According to hybrid DFT (HSE06), osmium at the gallium position in β-gallium oxide [No. 12] (charge +1, spin 1, on the Ga site with 6 O at a mean 2.00 Å, about Cs symmetry, nucleus: Os with 6 O at 1.96 to 2.06 Å, part of the defect and with the most spin) (remark: transition-metal guests' couplings missed their lab check; much of the isotropic part may be the PAW potential's error; the PAW potential made test molecules' isotropic parts too large; the orbital term is left out, and may be large; the isotropic part lacks core polarization; in a test radical the isotropic part was over 25% off the all-electron value) has an osmium-189 hyperfine tensor eigenvalue closest to zero of -253 MHz, an osmium-189 hyperfine tensor eigenvalue with the second-largest absolute value of -385 MHz and a ¹⁸⁹Os HFC tensor eigenvalue with the largest absolute value of -390 MHz.